First-principles data

Hf10Ga6N [P-31m] was studied in PET-MAD-S 1.6 (machine-learned potential), where its lowest zone-center optical phonon frequency (negative if imaginary) equals 43.70 cm⁻¹.
SiNH6F [R3m] (at 0.5 GPa) was studied in HSE06+BSE, where its median photon energy of the optical transitions equals 8.674 eV.
Within PET-OMAD-S (machine-learned potential), La3Cu3Bi4 [I-43d] (+1% uniaxial strain along [110]) is found to have a cell volume per atom of 24.9 A^3/atom.
Na2InBiCl6 [R3] (on the lattice of Na2InBiBr6) was studied in MGGAC, where its orientationally averaged effective hole mass (harmonic average) equals 1.149 m_e.
Ni3Te4 [R-3m] was studied in MACE-MPA-0 (machine-learned potential), where its enthalpy of formation equals -0.16 eV atom⁻¹.
Within HSE06, Ru6Sn5P [Immm] is found to have a computed electronic band gap of 0.00 eV.
Within PBEsol, K2BaIrO4 [I-4m2] (-1% biaxial strain in the (001) plane) is found to have a net spin moment of 0.00 μ_B/atom.
ZrCrN2 [P-6] was studied in r²SCAN, where its cell volume per atom equals 10.8 A^3/atom.